Computed values

With r2SCAN+rVV10, we obtain for the reaction C4H9S* + H2 → BuSH + H* at a full inhibitor layer of butanethiol (bound by BuSH + OH* → C4H9S* + H2O; 3.0 per nm²) on monoclinic ZrO₂(-111), hydroxylated (4.5 bridging OH per nm²) (1.33 nm² cell) (remark: the reference surface relaxed to a lower form; the surface rearranged as it relaxed) a length of the H-Zr bond created by the reaction, measured in the product of 1.99 angstrom.